We ran rev-vdW-DF2//r2SCAN+rVV10 on the etch step (*O)SiF3 + HF(g) + HF(g) → *OH + HF(g) + SiF4(g) (HF breaking the last Si-O back bond, with a second HF as the proton's relay; once the site has reacted with 1 HF) on α-quartz SiO2(0001) at a coverage of 9.7 F nm⁻² (1.44 nm² surface cell) (remark: not checked against measurements; a lower adsorbed state, with the proton already passed, may exist) and found that its co-adsorption energy of both molecules before reaction (negative if bound) is -0.55 eV.